When the (110) surface of Y4HfRh5 (space group P4/mmm) (4.7 Å film) is calculated with PBEsol, the specific surface energy is 1.34 J/m^2.

When an AuAg₃(001) slab (space group Cmcm, no. 63) (4.7 Å thin film) is calculated with r2SCAN, the calculated band gap is 0.00 eV.

When an In₂Te(100) slab (space group Cmcm, no. 63) (4.3 Å thin film) is calculated with r²SCAN+SOC (remark: doubtful), the DOS within ~0.2 eV of E_F is 0.310 states/eV per atom.

When a Na₃LuCl₆(112̄0) slab (space group R3̄, no. 148) (14.0 Å thin film) is calculated with HSEsol, the ionization potential is 8.04 eV.